## bare m-HfO2(001) surface, surface Hf atom (bonded to 6 O, and to Cl of the adsorbate; 1.1 Å below the adsorbate-free surface's top heavy atom) beside reacted AlCl3 (split into AlCl2 (on Hf and O) and Cl (on Hf)), surface concentration Γ = 0.95 nm⁻²
PBEsol ΔSCF on r²SCAN+rVV10 geometries results
remark: its lab check passed, but had no case like this; the surface is metastable, as it has a lower form; other products may be lower; less sure for a transition metal in a compound
Hf 4f7/2 core-level shift with respect to the substrate line: 0.15 eV